Formula  Space group  Case  Method  Remark  Result
(1 1 0) Mg$_{3}$VRh$_{4}$ surface  P4/mmm  10.8 Å film  LDA  -  net magnetization 0.00 μB per atom
Mg2LaSi2  P4/mmm  -  BEEF-vdW  -  mean density of states in a window of roughly ±0.4 eV centred on E$_{F}$ 0.361 states/eV per atom
Ru2CoNi2Al5  P4/mmm  -  PBEsol  -  mean density of states in a window of roughly ±0.4 eV centred on E$_{F}$ 0.495 states/eV per atom; spin polarisation near the Fermi level 3.43 %; max. atomic spin moment m$_{s}$ 0.450 Bohr magnetons
LiBa4Sb3O12  Im-3m  Y substituting for Ba, 1 in 8  PBEsol  doubtful  total spin moment per cell 0.320 Bohr magnetons; max. atomic spin moment m$_{s}$ 0.013 Bohr magnetons
NaBiHf2O6  C2/m  neutral O vacancy (3-fold site), 30-atom cell  DD-r²SCANH  -  theoretical widest gap in the density of states around E$_{F}$ 3.412 eV; theoretical occupied-unoccupied gap 3.412 eV
NiAg$_{4}$Al$_{5}$  Pm  silicon dopant on an aluminum site (site 1 of 5), 1 in 20  BEEF-vdW  -  substitutional energy 0.91 eV
KIBr2  R-3m  Cl substituting for Br, 1 in 14  PBEsol  -  substitutional energy -0.20 eV
WPd$_{6}$Zn  P4/mmm  neutral antisite tungsten on the zinc sublattice, 32-atom cell, from the pure elements  PBEsol  -  formation energy E$_{f}$ 2.56 eV
CaInCl$_{3}$  Cmcm  zinc dopant on an indium site, 1 in 6  r²SCAN+rVV10  doubtful: the result may have an error that comes from the set-up or the analysis  average nearest-neighbor distance at the 8-coordinate dopant site 3.245 angstrom
Sr2CdO3  P-3m1  (10-10) surface, 9.2 Å film  HSE06  -  mean distance to the closest neighbouring atom 2.272 angstrom; distance between the top and bottom atomic planes of the slab 8.378 angstrom; shortest interatomic distance 2.081 angstrom
CdZn4O5  I-4  (100) surface, 14.7 Å film  HSE06  -  theoretical minimum vertical band gap 2.100 eV
(0001) Cu$_{3}$Si surface  P6$_{3}$/mmc  10.2 Å film  HSE06  -  vacuum work function 4.94 eV
TiMo3Ga2C2  P3m1  Nb substituting for Mo (site 2 of 3), 1 in 12  HSE06  -  mean density of states in a window of roughly ±0.4 eV centred on E$_{F}$ 0.352 states/eV per atom
CsKAg$_{2}$F$_{6}$  I422  -  r²SCAN  -  mean density of states in a window of roughly ±0.4 eV centred on E$_{F}$ 0.265 states/eV per atom
(1 0 0) Ir$_{2}$CuO$_{6}$ surface  P4$_{2}$/mnm  6.7 Å film  HSE06  doubtful: it includes the strain energy of another functional's geometry  surface formation energy 1.42 J m-2
MgZn$_{2}$WO$_{6}$  R3  copper dopant on a zinc site (3-fold site), 1 in 8  r²SCAN  doubtful: the run may have ended in a false, metastable or unconverged electronic or spin state  theoretical widest gap in the density of states around E$_{F}$ 1.784 eV; theoretical occupied-unoccupied gap 0.000 eV
HfTi$_{2}$SnS$_{8}$  P2/m  -  HSE06+D3(BJ)  -  theoretical widest gap in the density of states around E$_{F}$ 0.559 eV; theoretical occupied-unoccupied gap 0.559 eV
Mg2RhBiO6  R3  neutral Mg vacancy (site 2 of 2), 40-atom cell  PBEsol  -  mean density of states in a window of roughly ±0.4 eV centred on E$_{F}$ 0.428 states/eV per atom
(1 1 0) Co$_{2}$C surface  Pnnm  9.1 Å film  PBEsol  -  vacuum work function 4.42 eV
(1 0 0) MnPdP surface  P4/nmm  7.3 Å film  HSE06  -  spin polarisation near the Fermi level 2.09 %; max. atomic spin moment m$_{s}$ 4.117 Bohr magnetons
CaPtP  Pmc2$_{1}$  neutral boron in an interstitial position, 24-atom cell, from the pure elements  PET-OMat-S (machine-learned potential)  -  formation energy E$_{f}$ 1.66 eV
Pd$_{2}$AgSn  Fm$\bar{3}$m  -  PET-MAD-S 1.6 (machine-learned potential)  -  K$_{0}$ 127 GPa
SrPtGa$_{3}$  I4mm  zinc dopant on a platinum site, 1 in 5  r²SCAN+SOC  -  mean density of states in a window of roughly ±0.4 eV centred on E$_{F}$ 0.384 states/eV per atom
TiV$_{2}$MoN$_{4}$  P3m1  -  HSE06  -  mean density of states in a window of roughly ±0.4 eV centred on E$_{F}$ 0.265 states/eV per atom